Calculated properties

| Formula | Space group | System | Functional | Remark | Result |
|---|---|---|---|---|---|
| Sc3Mg2Pd3 | P63/mcm | - | isotropic Eliashberg theory in r²SCAN | - | superconducting transition temperature from isotropic Eliashberg theory 2.1 K |
| Mg₅Al₂Te₈ | I4̄m2 | - | HSE06 | - | computed lowest direct bandgap 2.28 eV; ρ 3.99 g/cm^3; decomposition energy ΔE_d (compound minus competing phases) 27 meV per atom |
| Y2Co15Al2 | R-3m | - | phonons alone in PBEsol, with the spins held in order, at 300 K | - | electronic mean free path ℓ (300 K, phonon scattering only) 10.1 nm; phonon-limited electrical resistivity at 300 K 29.73 micro-ohm cm |
| BaLu₂O₄ | Pnma | - | r²SCAN | - | formation enthalpy -3.56 eV per atom |
| Al2IrO6 | P42/mnm | temperature: 300, mass of: Al, mass: 45.0 | Boltzmann equation in PET-OMat, on a structure that the potential relaxed and DFT didn't, with Al's mass set to 45 | without scattering by electrons or spins | κ_ph,b (300 K, BTE with an ML potential, modified mass for one atomic species) 25.00 W/mK; MLIP-based κ_ph parallel to c at 300 K from the Peierls–Boltzmann equation, with one element assigned a different atomic mass 26.59 W/mK |
| Cr5Se6S2 | P-3m1 | - | r²SCAN | - | E_p,mid/E_p,max of the three principal plasma energies 1; integrated solar absorptance A_sol of an optically flat surface 64 %; T_vis (daylight, 10 nm thick film) 41 %; −Re(ε)/Im(ε) at a wavelength of 633 nm 0.00; optical reflectance for 633 nm light 38 %; polarised reflectance contrast ΔR at 633 nm 9 points |
| NaC₆ | P6/mmm | - | r²SCAN | - | incompressibility 128 GPa |
| La₅Pb₃Se | P6₃/mcm | - | r²SCAN | - | modulus of elasticity in shear 31 GPa; elastic modulus (E) 78 GPa |
| Mn3O5(OH) | Cm | - | harmonic phonons (r²SCAN, with PBEsol+U's Born charges) | - | zero-point energy E_ZP from r2SCAN phonons 100.9 meV per atom; highest frequency in the r²SCAN phonon dispersion 3576 cm-1; r2SCAN frequency of the softest cell-doubling mode (imaginary shown as negative) 64 cm-1; band-edge frequency ratio f_upper/f_lower of the first phononic bandgap calculated with r2SCAN (1 if no gap exists) 3.92; volumetric lattice heat capacity C_V/V at 298 K from r2SCAN harmonic phonons 3.016 MJ/(m³·K) |
| AgMg₂AlTe₄ | I4̄ | - | r²SCAN+rVV10 | - | magnetization M 0.00 μB per atom |
| TlCr2Te4 | C2/m | - | r²SCAN+rVV10 | - | volume per atom 30.2 Å³/atom |
| glaserite-type Rb₃NaRu₂O₈ | - | (0001) facet | r²SCAN | - | surface formation energy 0.34 J/m^2 |
| Na2(O2)Br | C2/c | - | r²SCAN+rVV10 | the magnetic order is undecided | magnetization M 0.20 μB per atom |
| EuCd₂I₆ | P3̄1m | temperature: 300 | Boltzmann equation in r²SCAN+rVV10 | without scattering by spins | isotropically averaged lattice contribution to the thermal conductivity at 300 K (vdW-corrected r2SCAN) 0.63 W/mK; κ_lat along the lowest-conductivity axis (T = 300 K, BTE, r²SCAN) 0.33 W/mK; lattice thermal conductivity anisotropy ratio κ_max/κ_min at 300 K (BTE, r2SCAN) 2.39 |
| Tl₂ZnSnS₄ | I4̄2m | - | r²SCAN+rVV10 | without LO-TO splitting | highest Γ-point phonon frequency 365 cm-1 |
| BiInTe₂ | R3̄m | temperature: 300 | r²SCAN | without scattering by electrons | lattice thermal conductivity along the most conductive direction at 300 K (BTE, r2SCAN) 1.04 W/mK; r2SCAN-BTE orientationally averaged lattice thermal conductivity at 300 K in the isotopically pure limit 0.96 W/mK; r2SCAN phonon thermal conductivity in the a direction at 300 K from Boltzmann transport theory 1.04 W/mK; r2SCAN lattice thermal conductivity κ_L in the b direction at 300 K from the phonon Boltzmann equation 1.04 W/mK; lattice contribution to the c-axis thermal conductivity at 300 K from Boltzmann transport theory at the r2SCAN level 0.80 W/mK |
| SrCaPb | Pnma | - | strained cells' levels (r²SCAN, without spin-orbit coupling) | - | hole deformation potential Ξ_h 3.5 eV |
| BaDyCuTe₃ | Cmcm | (130) facet | r²SCAN+rVV10 | - | surface formation energy 0.49 J/m^2 |
| rhombohedral CdTiO₃ | - | - | HSE06 with spin-orbit coupling | - | n-region electron density-of-states mass m_de 7.66 m0; computed minimum direct gap minus fundamental gap 0.11 eV |
| ZrReSi | P6̄2m | - | r²SCAN | - | volume per atom 16.0 Å³/atom |
| hexagonal CdTe | - | - | derived from AMSET without the carriers' screening of phonons (r²SCAN's bands fitted to HSE06's, with spin-orbit coupling), and from the phonons' Boltzmann equation (r²SCAN+rVV10) | - | n-type zT_max at 600 K with κ_lat extrapolated from 300 K 0.161 |
| MnCo5Ga4 | R-3m | (0001) surface | r²SCAN | - | surface formation energy 1.62 J/m^2 |
| TbPdCu4 | F-43m | - | r²SCAN | 4f levels left out | computed E_g 0.00 eV |
| ordered BeTe₀.₅S₀.₅ | I4̄2d | - | BSE on r²SCAN | - | Be K-edge linear dichroism 1.48 Mb; BSE core-exciton binding energy of the first Be K-edge peak 0.0 eV |